First-principles data

PBEsol predicts that InZnSr$_3$ (space group #63) has a formation energy from the elements of -0.3 eV per atom.
r²SCAN+rVV10 gives neutral V$_\text{In}$ in Ga$_3$InSe$_2$S$_2$ (space group #164) (vs. pure elements, 48 atoms/cell) (remark: doubtful: it includes the strain energy of another functional's geometry) a formation enthalpy of 3.1 eV.
r²SCAN+SOC gives Nb$_3$Ta$_2$Zr (space group #123) a DOS within ~0.4 eV of E$_F$ of 1.390 states/eV per atom.
HSE06 gives neutral Vac$_\text{V}$ (3-fold site) in V$_4$C$_2$Si (space group #63) (supercell of 42 atoms) a DOS within ~0.4 eV of E$_F$ of 0.395 states/eV per atom.
PBE0@PBE predicts that a sheet of W2SnS4Se2 has a calculated largest gap near E$_F$ of 1.931 eV and a calculated energy separation between the highest filled and lowest empty states of 1.931 eV.
PBEsol gives Ni$_5$Pt$_4$Fe$_2$Mn$_2$ (space group #8) a net magnetization of 1.3 Bohr magnetons per atom.
PET-OMAD-S (machine-learned potential) gives a (001)-oriented surface of CsTeSe$_3$ (space group #14) (t$_{film}$ = 13.1 Å) a specific surface energy of 0.1 J m⁻².
LDA gives N substituting for O (next to 6 Cd) in Cd4HgO5 (space group C2/m) (1 in 15) a DOS within ~0.4 eV of E$_F$ of 0.325 states/eV per atom.
HSE06 gives F$_\text{O}$ (5-fold site) in Rb$_2$Sb$_2$Al$_2$O$_7$ (space group #164) (substituted fraction x = 1/14) (remark: doubtful: two programs disagree under PBEsol) a largest single-site spin moment (m$_{max}$) of 0.509 μ_B.
HSE06 predicts that IrV$_2$Ti (space group #40) (remark: doubtful: it includes the strain energy of another functional's geometry) has a formation energy from the elements of -0.6 eV per atom.
HSE12s predicts that a (10$\bar{1}$0)-oriented surface of Al$_5$Si (space group #189) (t$_{film}$ = 12.7 Å) has a calculated band gap of 0.0 eV.
r²SCAN+SOC predicts that neutral V$_\text{Ba}$ in SnCuBa (space group #194) (vs. pure elements, 24 atoms/cell) (remark: doubtful: it includes the strain energy of another functional's geometry) has a formation enthalpy of 3.7 eV.
CAM-B3LYP gives neutral V$_\text{Zr}$ in ZrHg$_3$S$_2$Cl$_6$ (space group #14) (supercell of 48 atoms) (remark: doubtful: the cell, or its vacuum, may be too small for this result) a calculated largest gap near E$_F$ of 3.247 eV and a calculated energy separation between the highest filled and lowest empty states of 3.247 eV.
HISS predicts that a (010)-oriented surface of Ba$_2$N$_2$At (space group #15) (t$_{film}$ = 8.8 Å) has an ionisation energy of 2.6 eV.
HISS+SOC gives the (11-20) surface of KBrF6 (space group R-3m) (11.5 Å film) a calculated E$_g$ (direct) of 5.439 eV.
HSE06+D3(BJ) gives a sheet of monoclinic AgO₃Se (space group P2₁/m) (2-layer-thick film) a calculated band gap of 0.0 eV.